compound, space group, functional, calculated energy gap [eV]
CaTcO3, No. 62, r2SCAN, 1.4
MgBe2Se3, No. 9, HSE06, 3.6
NbV3O8, No. 8, HSE06, 1.6
YBiTe3, R3m, r2SCAN+rVV10, 1.3